Formula  Symmetry  System  Theory  Average volume per atom [Å³/atom]
Ag2GeSSe2  Cmc21  -1.2% biaxial strain in the (001) plane  PET-OMAD-S (machine-learned potential)  23.2
Sr5Ga5Pb  P-6m2  -  GGA-PBEsol  27.0
monoclinic Ag3POSe3  #8  -  SevenNet-0 (machine-learned potential)  23.9
tetragonal PbGe3  #115  (110) plane strained biaxially by -0.5%  r²SCAN  26.9